First-principles data

Task: estimate the r²SCAN+rVV10 result for NaZnP7 (P1).
Answer: ΔEf -0.18 eV per atom

Q: What does DFT (LDA) give for MoRe3Al2B4 (Amm2)?
A: The TD-DFT optical penetration depth δp at λ = 30.4 nm is 27.8 nm, the TD-DFT optical penetration depth δp at λ = 58.4 nm is 6.9 nm, the reflectivity at 30.4 nm (TDDFT) is 0.63 % and the reflectivity at 58.4 nm (TDDFT) is 37.5 %.

Task: estimate the DFT-r2SCAN result for RbSb(PF6)F3 (R3m).
Answer: ΔEf -2.81 eV per atom

Q: What does r²SCAN+rVV10 give for CsTlO (C2/m)?
A: The ΔEf is -1.13 eV per atom.